First-principles data

With r2SCAN+rVV10, we obtain for orthorhombic Pca2₁ ZrO2 (monodomain (011) film at a biaxial strain of -2%, Voigt axes set with 1 on the long axis and 3 on the polarization vector counted from the fluorite structure) (remark: not checked against measurements) a stiffness matrix element C11 of 435 GPa, a stiffness matrix element C22 of 420 GPa, a stiffness matrix element C33 of 385 GPa, a stiffness matrix element C23 of 140 GPa, a stiffness matrix element C13 of 136 GPa and a stiffness matrix element C12 of 181 GPa.

With DFT (PBEsol), we obtain for polar o-ZrO2 with 6.25% of the cations replaced by Lu and 1.56% of the O sites left vacant as compensation ((001) film with ε_xx = ε_yy = +2% in the film plane, one quasirandom Zr30Lu2O63 supercell, monodomain, index 1 for the long axis, index 3 for the polarization direction relative to fluorite) (remark: not checked against measurements) a stiffness matrix element C11 of 249 GPa, a stiffness matrix element C22 of 338 GPa, a stiffness matrix element C33 of 328 GPa, a stiffness matrix element C23 of 107 GPa, a stiffness matrix element C13 of 78 GPa and a stiffness matrix element C12 of 80 GPa.

With DFT (PBEsol), we obtain for polar o-HfO2 with 18.8% of the cations replaced by Sc and 4.69% of the O sites left vacant as compensation (fully relaxed (zero stress), one Hf26Sc6O61 SQS realization, single ferroelectric domain, Voigt axes 1 ∥ long lattice vector and 3 ∥ P counted from fluorite) (remark: not checked against measurements; the polar phase is strongly distorted; a more distorted form of the stress-free polar phase is lower) a stiffness matrix element C11 of 316 GPa, a stiffness matrix element C22 of 378 GPa, a stiffness matrix element C33 of 390 GPa, a stiffness matrix element C23 of 123 GPa, a stiffness matrix element C13 of 91 GPa and a stiffness matrix element C12 of 122 GPa.

Calculations on wurtzite ZnO with Si on 4.17% of the cation sites and compensating vacancies on 4.17% of the cation sites (stress-free, one quasi-random Zn44Si2O48 cell, single domain) with r2SCAN+rVV10 (remark: not checked against measurements) yield a stiffness matrix element C11 of 185 GPa, a stiffness matrix element C12 of 111 GPa, a stiffness matrix element C13 of 98 GPa, a stiffness matrix element C33 of 197 GPa and a stiffness matrix element C44 of 34 GPa.

Calculations on orthorhombic Pca2₁ HfO2 (monodomain (111) film at a biaxial strain of -2%, Voigt axes set with 1 on the long axis and 3 on the polarization vector counted from the fluorite structure) with DFT (PBEsol) (remark: not checked against measurements) yield a stiffness matrix element C11 of 443 GPa, a stiffness matrix element C22 of 416 GPa, a stiffness matrix element C33 of 394 GPa, a stiffness matrix element C23 of 143 GPa, a stiffness matrix element C13 of 143 GPa and a stiffness matrix element C12 of 185 GPa.

With r2SCAN+rVV10, we obtain for polar orthorhombic (Pca21) HfO2 with La on 3.12% of the cation sites, Sc on 3.12% of the cation sites and compensating vacancies on 1.56% of the O sites (stress-free, one quasi-random Hf30LaScO63 cell, single domain, axis 1 the long one and 3 along the polarization as counted from fluorite) (remark: not checked against measurements) a stiffness matrix element C11 of 390 GPa, a stiffness matrix element C22 of 386 GPa, a stiffness matrix element C33 of 386 GPa, a stiffness matrix element C23 of 124 GPa, a stiffness matrix element C13 of 116 GPa and a stiffness matrix element C12 of 148 GPa.

Calculations on polar orthorhombic ZrO2 with Ce substituting for 6.25% of the cations ((001) film with ε_xx = ε_yy = -3% in the film plane, one quasirandom Zr30Ce2O64 supercell, monodomain, index 1 for the long axis, index 3 for the polarization direction relative to fluorite) with r2SCAN+rVV10 (remark: not checked against measurements) yield a stiffness matrix element C11 of 454 GPa, a stiffness matrix element C22 of 382 GPa, a stiffness matrix element C33 of 414 GPa, a stiffness matrix element C23 of 160 GPa, a stiffness matrix element C13 of 150 GPa and a stiffness matrix element C12 of 216 GPa.

With HSE06 hybrid DFT, we obtain for wurtzite AlN with B on 16.7% of the cation sites and Y on 16.7% of the cation sites (stress-free, one quasi-random Al32B8Y8N48 cell, single domain) (remark: not checked against measurements) a stiffness matrix element C11 of 253 GPa, a stiffness matrix element C12 of 110 GPa, a stiffness matrix element C13 of 112 GPa, a stiffness matrix element C33 of 283 GPa and a stiffness matrix element C44 of 99 GPa.

With DFT-LDA, we obtain for wurtzite Al0.83Sc0.17N with 12.5% Lu on the cation sublattice (0 GPa, Al34Sc8Lu6N48 quasirandom supercell, single configuration, one polar domain) (remark: not checked against measurements) a stiffness matrix element C11 of 303 GPa, a stiffness matrix element C12 of 156 GPa, a stiffness matrix element C13 of 136 GPa, a stiffness matrix element C33 of 213 GPa and a stiffness matrix element C44 of 99 GPa.

With r2SCAN+rVV10, we obtain for wurtzite Al0.67Sc0.33N with 50% Ga on the cation sublattice (0 GPa, Ga24Sc16Al8N48 quasirandom supercell, single configuration, one polar domain) (remark: not checked against measurements) a stiffness matrix element C11 of 293 GPa, a stiffness matrix element C12 of 145 GPa, a stiffness matrix element C13 of 127 GPa, a stiffness matrix element C33 of 232 GPa and a stiffness matrix element C44 of 83 GPa.

With DFT (PBEsol), we obtain for polar orthorhombic (Pca21) ZrO2 with Y on 6.25% of the cation sites and F on 3.12% of the anion sites (fully relaxed (zero stress), one Zr30Y2O62F2 SQS realization, single ferroelectric domain, Voigt axes 1 ∥ long lattice vector and 3 ∥ P counted from fluorite) (remark: not checked against measurements) a stiffness matrix element C11 of 352 GPa, a stiffness matrix element C22 of 365 GPa, a stiffness matrix element C33 of 356 GPa, a stiffness matrix element C23 of 125 GPa, a stiffness matrix element C13 of 109 GPa and a stiffness matrix element C12 of 141 GPa.

With DFT-LDA, we obtain for wurtzite Al0.75Sc0.25N with 16.7% Ga on the cation sublattice ((0001) monodomain film, in-plane biaxial strain -3%, a single quasi-random Al28Sc12Ga8N48 configuration) (remark: not checked against measurements) a stiffness matrix element C11 of 351 GPa, a stiffness matrix element C12 of 178 GPa, a stiffness matrix element C13 of 141 GPa, a stiffness matrix element C33 of 330 GPa and a stiffness matrix element C44 of 76 GPa.